r²SCAN predicts that Hf2TiCrN4 (Imma) has an enthalpy of formation of -1.64 eV per atom.

PET-MAD-S 1.6 (machine-learned potential) predicts that Ag2ZnGeSe2Te2 (P1) has an enthalpy of formation of -0.22 eV per atom.

HSE gives Ag2CuSnS4 (I-42m) (remark: doubtful: it includes the strain energy of another functional's geometry) an enthalpy of formation of -0.24 eV per atom.

PET-OMat-S (machine-learned potential) gives Sc4ZnAuAg6 (I4mm) an enthalpy of formation of -0.38 eV per atom.

r2SCAN-L predicts that Cu2In5GaP4S4 (I-42m) (remark: doubtful: it includes the strain energy of another functional's geometry) has an enthalpy of formation of -0.48 eV per atom.

LDA predicts that LaScPtNiZn4 (Amm2) (remark: doubtful: it includes the strain energy of another functional's geometry) has an enthalpy of formation of -0.47 eV per atom.

rVV10 predicts that ReW3Se7Te (P3m1) has an enthalpy of formation of -0.30 eV per atom.

r²SCAN gives Ir7Ga (Fm-3m) an enthalpy of formation of -0.09 eV per atom.